Crystal, Space group, Functional, Energy above hull [meV/atom], Cohesive energy [eV/atom], Density [g/cm³]
Sr3O(CO4), I4/mcm, DFT-r2SCAN, 71, 5.64, 5.06